{"compound": "C adsorbed on Co/Si-terminated CoSi2(110)", "system": "1.2 C/nm², most stable site", "method": "rev-vdW-DF2", "height h of C above the top atoms of the bare surface [Å]": 0.75, "C–Si NN distance [Å]": 1.82, "C–Co NN distance [Å]": 1.92, "net Bader charge of C [e]": -1.82}
{"compound": "C in place of one Ru atom in the top plane of the Al/Ru-terminated RuAl(110) surface", "system": "C relaxes off the site", "method": "rev-vdW-DF2", "height h of C above the top atoms of the bare surface [Å]": -0.87, "off-site displacement of C [Å]": 2.13, "C–Ru NN distance [Å]": 1.92, "C–Al NN distance [Å]": 2.00, "net Bader charge of C [e]": -1.38, "maximum host-atom displacement [Å]": 0.75}
{"compound": "interstitial carbon just below the Al/Ni-terminated (110) surface of NiAl", "system": "C: 1.4 at./nm², strongest-binding site ≤ 2.15 Å deep", "method": "rev-vdW-DF2", "height h of C above the top atoms of the bare surface [Å]": -0.76, "C–Ni NN distance [Å]": 1.91, "C–Al NN distance [Å]": 1.95, "net Bader charge of C [e]": -1.69}
{"compound": "C in place of one Mo atom in the top plane of the Mo(110) surface", "system": "C relaxes off the site", "method": "rev-vdW-DF2", "height h of C above the top atoms of the bare surface [Å]": -0.70, "off-site displacement of C [Å]": 1.08, "C–Mo NN distance [Å]": 2.10, "net Bader charge of C [e]": -1.21, "maximum host-atom displacement [Å]": 0.19}
{"compound": "atomic C on the Si-terminated Mo3Si(110) surface", "system": "1.5 C atoms/nm², most stable site", "method": "rev-vdW-DF2", "height h of C above the top atoms of the bare surface [Å]": 0.75, "C–Mo NN distance [Å]": 2.01, "C–Si NN distance [Å]": 2.15, "net Bader charge of C [e]": -1.27}
{"compound": "substitutional C at the Ti site 4.0 Å below the Al-terminated Al3Ti(110) surface", "system": "relaxed C position: off-site", "method": "rev-vdW-DF2", "height h of C above the top atoms of the bare surface [Å]": -5.28, "off-site displacement of C [Å]": 1.80, "C–Ti NN distance [Å]": 1.98, "C–Al NN distance [Å]": 1.98, "net Bader charge of C [e]": -2.64, "maximum host-atom displacement [Å]": 0.21}
{"compound": "C_W in WSi2(112) (tetragonal, Si-terminated, site depth 3.1 Å)", "system": "relaxed C position: off-site", "method": "rev-vdW-DF2", "remark": "a host atom moved far off its site; metastable, as a structure with a displaced host atom lies lower", "height h of C above the top atoms of the bare surface [Å]": -2.98, "off-site displacement of C [Å]": 1.25, "C–Si NN distance [Å]": 1.84, "net Bader charge of C [e]": -2.35, "maximum host-atom displacement [Å]": 1.24}
{"compound": "substitutional C at the Zr site 4.6 Å below the Si-terminated ZrSi2(021) surface", "system": "axes c < a < b, C relaxes off the site", "method": "rev-vdW-DF2", "height h of C above the top atoms of the bare surface [Å]": -2.92, "off-site displacement of C [Å]": 1.85, "C–Si NN distance [Å]": 1.85, "C–Zr NN distance [Å]": 2.24, "net Bader charge of C [e]": -2.28, "maximum host-atom displacement [Å]": 0.33}
{"compound": "substitutional C at the Ir site 0.8 Å below the Si-terminated IrSi(011) surface", "system": "C relaxes to an off-site position, axes chosen so that b < a < c", "method": "rev-vdW-DF2", "height h of C above the top atoms of the bare surface [Å]": -0.10, "off-site displacement of C [Å]": 1.59, "C–Si NN distance [Å]": 1.84, "C–Ir NN distance [Å]": 1.93, "net Bader charge of C [e]": -1.46, "maximum host-atom displacement [Å]": 0.29}
{"compound": "C in place of one Ti atom 1.3 Å below the Al-terminated γ-TiAl(110) surface", "system": "indices of the four-atom cell, C relaxes off the site", "method": "rev-vdW-DF2", "remark": "metastable, as a structure with a displaced host atom lies lower", "height h of C above the top atoms of the bare surface [Å]": -2.57, "off-site displacement of C [Å]": 1.86, "C–Ti NN distance [Å]": 2.00, "C–Al NN distance [Å]": 2.03, "net Bader charge of C [e]": -2.28, "maximum host-atom displacement [Å]": 0.65}
{"compound": "substitutional C on one Al site 4.7 Å below the Al-terminated θ-CuAl2(001) surface", "system": "relaxed C position: off-site", "method": "rev-vdW-DF2", "height h of C above the top atoms of the bare surface [Å]": -5.93, "off-site displacement of C [Å]": 1.38, "C–Al NN distance [Å]": 2.00, "C–Cu NN distance [Å]": 2.31, "net Bader charge of C [e]": -2.41, "maximum host-atom displacement [Å]": 0.51}
{"compound": "C substituting for one Si atom at a depth of 4.4 Å in Si-terminated C54 TiSi2(111)", "system": "unit cell with a < b < c, C leaves the site during geometry optimization", "method": "rev-vdW-DF2", "remark": "the clean surface is partly reconstructed", "height h of C above the top atoms of the bare surface [Å]": -5.94, "off-site displacement of C [Å]": 1.57, "C–Si NN distance [Å]": 1.95, "C–Ti NN distance [Å]": 2.39, "net Bader charge of C [e]": -2.21, "maximum host-atom displacement [Å]": 0.33}
{"compound": "substitutional C at a site 3.7 Å below the Rh(100) surface", "system": "relaxed C position: off-site", "method": "rev-vdW-DF2", "height h of C above the top atoms of the bare surface [Å]": -3.72, "off-site displacement of C [Å]": 1.86, "C–Rh NN distance [Å]": 1.97, "net Bader charge of C [e]": -0.46, "maximum host-atom displacement [Å]": 0.10}
{"compound": "atomic C on the Ru(0001) surface", "system": "1.7 C atoms/nm², most stable site", "method": "rev-vdW-DF2", "height h of C above the top atoms of the bare surface [Å]": 1.06, "C–Ru NN distance [Å]": 1.93, "net Bader charge of C [e]": -0.58}
{"compound": "C in place of one Co atom 4.3 Å below the Co/Si-terminated CoSi(100) surface", "system": "C relaxes off the site", "method": "rev-vdW-DF2", "remark": "run without spin, though it may be magnetic", "height h of C above the top atoms of the bare surface [Å]": -3.83, "off-site displacement of C [Å]": 1.17, "C–Co NN distance [Å]": 1.88, "C–Si NN distance [Å]": 1.91, "net Bader charge of C [e]": -1.82, "maximum host-atom displacement [Å]": 0.33}
{"compound": "C in place of one Si atom in the top plane of the Si-terminated MnP-type RhSi(011) surface", "system": "axes b < a < c", "method": "rev-vdW-DF2", "height h of C above the top atoms of the bare surface [Å]": -0.22, "off-site displacement of C [Å]": 0.47, "C–Rh NN distance [Å]": 2.00, "net Bader charge of C [e]": -0.46, "maximum host-atom displacement [Å]": 0.73}